DFT results

Task: estimate the LAK on r²SCAN geometries result for an O atom (bonded to 3 Ga; 3.14 Å from the defect) at an O vacancy holding two H (charge +2; as one H on metal and a hydroxyl; the missing O was bonded to 3 Ga; nearest metals Ga at 1.8 Å, Ga at 1.8 Å, Ga at 2.3 Å, Ga at 2.9 Å and Ga at 3.3 Å) in amorphous-phase Ga2O3 (remark: such values missed their lab check; a learned potential made the glass).
Answer: quadrupole coupling C_Q of ¹⁷O 4.17 MHz